{"formula": "Ge4Si7C", "sg": "Pm, #6", "xc": "r²SCAN", "computed band gap [eV]": 0.00}
{"formula": "C2N2S3", "sg": "Pnma, #62", "xc": "MS-PBEl", "m_e* [m₀]": 0.87}